{"compound": "Ti2Sn", "system": "(10-10) film, about 8 Å thick, with Ga for the outermost Sn", "method": "PBEsol+SOC", "D(E) averaged from about 0.2 eV below to about 0.2 eV above EF [states/eV per atom]": 1.266, "largest local magnetic moment (spin contribution) [μ_B]": 0.436, "maximum magnitude of the site-projected orbital moment [μ_B]": 0.009}
{"compound": "MgNi2Ga", "system": "(110) film, about 8 Å thick", "method": "HSE06 hybrid DFT", "remark": "doubtful", "D(E) averaged from about 0.2 eV below to about 0.2 eV above EF [states/eV per atom]": 0.331}
{"compound": "FePd3Cu", "space_group": "Cmcm, #63", "method": "r2SCAN meta-GGA", "D(E) averaged from about 0.2 eV below to about 0.2 eV above EF [states/eV per atom]": 0.445, "spin polarization near EF [%]": -42.01, "largest local magnetic moment (spin contribution) [μ_B]": 3.385}
{"compound": "PtAl3", "space_group": "Pnma", "system": "(100) surface, 10.2 Å film", "method": "HSE12s", "remark": "doubtful", "D(E) averaged from about 0.2 eV below to about 0.2 eV above EF [states/eV per atom]": 0.270}
{"compound": "YScSe2", "space_group": "P-3m1", "system": "(10-10) surface, 9.9 Å film", "method": "HSE06 hybrid DFT", "remark": "doubtful", "D(E) averaged from about 0.2 eV below to about 0.2 eV above EF [states/eV per atom]": 0.545}
{"compound": "Ir3ZnGa2", "space_group": "P4/mmm, #123", "method": "TM", "D(E) averaged from about 0.2 eV below to about 0.2 eV above EF [states/eV per atom]": 0.183}
{"compound": "Au6Cu5(001) slab", "space_group": "Immm, #71", "system": "5.9 Å thick film", "method": "HSEsol", "D(E) averaged from about 0.2 eV below to about 0.2 eV above EF [states/eV per atom]": 0.229}
{"compound": "HfZr2Rh2NiAl3(010) slab", "space_group": "Amm2, #38", "system": "6.1 Å thick film", "method": "WC", "remark": "doubtful", "D(E) averaged from about 0.2 eV below to about 0.2 eV above EF [states/eV per atom]": 0.984}
{"compound": "Zr3Co2PtAl3", "space_group": "P-62m", "method": "rVV10", "D(E) averaged from about 0.2 eV below to about 0.2 eV above EF [states/eV per atom]": 0.589}
{"compound": "V4Cr3(010) slab", "space_group": "Cm, #8", "system": "4.3 Å thick film", "method": "MS-PBEl", "D(E) averaged from about 0.2 eV below to about 0.2 eV above EF [states/eV per atom]": 1.108}
{"compound": "Au2SnBi(100) slab", "space_group": "Pmmn, #59", "system": "11.0 Å thick film", "method": "BLYP", "remark": "doubtful", "D(E) averaged from about 0.2 eV below to about 0.2 eV above EF [states/eV per atom]": 0.425}
{"compound": "RuAl8(101) slab", "space_group": "I4/mmm, #139", "system": "14.2 Å thick film", "method": "DFT-LDA", "D(E) averaged from about 0.2 eV below to about 0.2 eV above EF [states/eV per atom]": 0.444}
{"compound": "Rh3Ga(111) slab", "space_group": "Pm-3m, #221", "system": "6.6 Å thick film", "method": "r2SCAN meta-GGA", "D(E) averaged from about 0.2 eV below to about 0.2 eV above EF [states/eV per atom]": 1.102}
{"compound": "Ir3Se2Te4", "space_group": "C2/m", "system": "(110) surface, 11.6 Å film", "method": "DFT-LDA", "D(E) averaged from about 0.2 eV below to about 0.2 eV above EF [states/eV per atom]": 0.411}
{"compound": "NbMo2SSe5", "space_group": "Cm, #8", "method": "r2SCAN+rVV10", "D(E) averaged from about 0.2 eV below to about 0.2 eV above EF [states/eV per atom]": 0.343}
{"compound": "Pt2Ag3", "system": "(110)-oriented film, roughly 9 Å in thickness, a {210} face of the cubic parent, outermost silver substituted with gold", "method": "r2SCAN meta-GGA", "D(E) averaged from about 0.2 eV below to about 0.2 eV above EF [states/eV per atom]": 0.527}
{"compound": "Ti2GaC(11-20) slab", "space_group": "R3m, #160", "system": "9.1 Å thick film", "method": "GGA-PBEsol", "D(E) averaged from about 0.2 eV below to about 0.2 eV above EF [states/eV per atom]": 0.724}
{"compound": "CaGa4", "space_group": "C2/m, #12", "method": "r2SCAN+SOC", "D(E) averaged from about 0.2 eV below to about 0.2 eV above EF [states/eV per atom]": 0.146}
{"compound": "LaSc5Zn4(101) slab", "space_group": "P4/mmm, #123", "system": "9.8 Å thick film", "method": "r2SCAN+SOC", "D(E) averaged from about 0.2 eV below to about 0.2 eV above EF [states/eV per atom]": 1.062}
{"compound": "Mg6Ga2N", "space_group": "Fm-3m", "system": "(111) surface, 9.9 Å film", "method": "rev-vdW-DF2", "D(E) averaged from about 0.2 eV below to about 0.2 eV above EF [states/eV per atom]": 0.428}
{"compound": "Hf2Au3", "system": "(110) film, about 7 Å thick, with Cu for the outermost Au", "method": "r2SCAN meta-GGA", "D(E) averaged from about 0.2 eV below to about 0.2 eV above EF [states/eV per atom]": 0.585, "spin polarization near EF [%]": 2.24, "largest local magnetic moment (spin contribution) [μ_B]": 0.255}
{"compound": "Y2Al3Si2", "space_group": "C2/m", "system": "(100) surface, 19.8 Å film", "method": "HISS", "D(E) averaged from about 0.2 eV below to about 0.2 eV above EF [states/eV per atom]": 0.337}
{"compound": "CaAg2Ge2", "space_group": "I4/mmm, #139", "method": "HSE06 hybrid DFT", "D(E) averaged from about 0.2 eV below to about 0.2 eV above EF [states/eV per atom]": 0.245}
{"compound": "Sc2SiSe", "space_group": "R-3m", "system": "(11-20) surface, 7.6 Å film", "method": "r2SCAN+SOC", "D(E) averaged from about 0.2 eV below to about 0.2 eV above EF [states/eV per atom]": 0.306}
{"compound": "Fe2Co", "system": "(001)-oriented film, thickness ≈ 12 Å, indexed as {110} in the underlying cubic cell", "method": "GGA-PBEsol", "D(E) averaged from about 0.2 eV below to about 0.2 eV above EF [states/eV per atom]": 0.873, "spin polarization near EF [%]": -48.05, "largest local magnetic moment (spin contribution) [μ_B]": 2.631}
{"compound": "Ru2NiCu5", "space_group": "P3m1", "method": "r2SCAN meta-GGA", "D(E) averaged from about 0.2 eV below to about 0.2 eV above EF [states/eV per atom]": 0.774, "shear modulus (VRH average) [GPa]": 70.47, "polycrystalline Young's modulus (Hill) [GPa]": 189.3, "second-order elastic constant C11 [GPa]": 318.9, "second-order elastic constant C12 [GPa]": 184.3, "second-order elastic constant C13 [GPa]": 120.9}
{"compound": "PdZnIn4(101) slab", "space_group": "P4/mmm, #123", "system": "14.8 Å thick film", "method": "r2SCAN meta-GGA", "D(E) averaged from about 0.2 eV below to about 0.2 eV above EF [states/eV per atom]": 0.401}
{"compound": "Hf3Ti2C2N3(010) slab", "space_group": "Imm2, #44", "system": "8.9 Å thick film", "method": "GGA-PBEsol", "remark": "doubtful", "D(E) averaged from about 0.2 eV below to about 0.2 eV above EF [states/eV per atom]": 0.244}
{"compound": "VAu8(110) slab", "space_group": "I4/mmm, #139", "system": "18.5 Å thick film", "method": "r2SCAN meta-GGA", "remark": "not the ground state; doubtful", "D(E) averaged from about 0.2 eV below to about 0.2 eV above EF [states/eV per atom]": 0.549, "spin polarization near EF [%]": 34.82}
{"compound": "YbCr2Si2", "space_group": "I4/mmm", "system": "(100) surface, 3.7 Å film", "method": "r2SCAN meta-GGA", "remark": "4f moments left out", "D(E) averaged from about 0.2 eV below to about 0.2 eV above EF [states/eV per atom]": 0.412, "spin polarization near EF [%]": 69.99, "largest local magnetic moment (spin contribution) [μ_B]": 3.706}
{"compound": "ordered MgIn0.75Ga0.25(110) slab", "space_group": "P4/mmm, #123", "system": "11.3 Å thick film", "method": "GGA-PBEsol", "remark": "doubtful", "D(E) averaged from about 0.2 eV below to about 0.2 eV above EF [states/eV per atom]": 0.505}
{"compound": "Ca3RhIn3Ge2", "system": "(10-10)-oriented film, ≈13-Å-thick layer with the outermost Ca substituted by Y, indices in the ordered crystal's lattice basis", "method": "r2SCAN meta-GGA", "D(E) averaged from about 0.2 eV below to about 0.2 eV above EF [states/eV per atom]": 0.536}